{"compound": "α-cristobalite SiO2(101) terminated by 4.9 non-geminal single silanol groups per nm²", "system": "reaction O-Si(SiCl3)Cl2* + NH3 → O-Si(SiCl3)Cl(NH2)* + HCl (co-reactant's ligand exchange; following O-H* + Si2Cl6 → O-Si(SiCl3)Cl2* + HCl; the grafted Si is bonded to one O of the surface; SiCl3 = trichlorosilyl), 1.63 nm² cell", "method": "ωB97M-V//r2SCAN+rVV10 with a CCSD(T) cluster correction", "remark": "r2SCAN+rVV10 missed its lab check on barriers; the saddle covers only part of the step", "reaction barrier, largest energy increase from a minimum to a saddle [eV]": 0.74, "transition-state energy relative to the separated reactants [eV]": -0.07}
{"compound": "otherwise H-terminated Si(110)", "system": "reaction SnH3* + H* → SnH2* + H2(g) (elimination from an adsorbed fragment; the group's H leaves with the other site's H) at two bonded surface atoms (Si-SnH3 and Si-H), 1.25 nm² cell", "method": "HSE06-D3(BJ)//r2SCAN+rVV10 with a ωB97M-V cluster correction", "remark": "not checked against measurements", "energy barrier [eV]": 2.19}